Calculated properties

DFT-PBE predicts that D022 Pd3In (initially I4/mmm, polymorph 2) (remark: doubtful: it includes the strain energy of another functional's geometry) has an E − E(I4/mmm, form 1) of 7.110 meV per atom.